DFT results

According to DFT-PBEsol, a gallium substitutional on cobalt (Ga_Co) in RuCo2NiSi8 [P4/mmm, no. 123] (1 in 4) has a length of lattice vector c of 5.483 angstrom, a ⟨d_NN⟩ (dopant site, 8-fold coordination) of 2.521 angstrom and an atomic volume change ΔΩ/Ω_0 of 3.931 %.

According to r²SCAN+rVV10, the (110) surface plane of β-HgS (16.7 Å film) has an electron affinity χ of 5.26 eV.